First-principles data

At the r2SCAN+U level, Ca14CuHgO16 (Pmmm) shows a shear modulus of 74 GPa and a Young's modulus (Y) of 182 GPa. At the r2SCAN meta-GGA level, Dy3Co2Ge4 (C2/m) (remark: 4f moments left out) shows a net magnetic moment μ of 0.00 μB per atom. At the r2SCAN meta-GGA level, the (112) facet of LaPt2Si2 (P4/nmm) shows a work function of 3.80 eV. According to r2SCAN+rVV10, Ti2AlGe3 (Amm2) has a shear modulus of 91 GPa and a Young's modulus (Y) of 219 GPa. At the r2SCAN, with a whole hole level, pyrochlore Y2Hf2O7 (Fd-3m) (element: O, hole: whole) shows a first-inflection energy of the oxygen K absorption edge with a full 1s core hole of 531.2 eV, a photon energy of the first O K-edge NEXAFS peak (FCH) of 533.1 eV, an O K-edge XANES first-peak cross section (full core hole) of 1.007 Mb and a position of the most intense feature in the oxygen K-edge spectrum calculated with a full 1s hole of 538.3 eV. At the Eliashberg theory (on r2SCAN's linear response, with PBEsol's spin-orbit correction) level, TaNbC2 (R-3m) shows a linear specific heat coefficient γel (r2SCAN, incl. any SOC correction) of 5.80 mJ/(mol K²), a r2SCAN superconducting critical temperature from the anisotropic Eliashberg equations with any spin–orbit coupling (SOC) correction applied of 13.2 K, an electron-phonon coupling constant λ of 0.93, a Tc (iso. Eliashberg, r2SCAN, incl. any SOC correction) of 12.8 K, a spread of the SC gap Δ(k) over the FS (r2SCAN, incl. any SOC correction) of 27 % and an intrinsic London penetration depth from r²SCAN, with any correction for spin-orbit coupling of 38 nm. At the r2SCAN+rVV10 level, the (102) facet of BaAg6Ge2 (P4/mmm) shows a work function of 3.76 eV. According to phonons at Γ and the response to a field (r2SCAN), BiZrO4 (P-1) has a static dielectric constant εs (AMSET input) of 29.4 and an effective polar optical phonon energy of 61 meV.